Computed values

PbHf2GeTe2 in P63/mmc, hexagonal; r2SCAN+rVV10; magnetization M: 0.0 μ_B/atom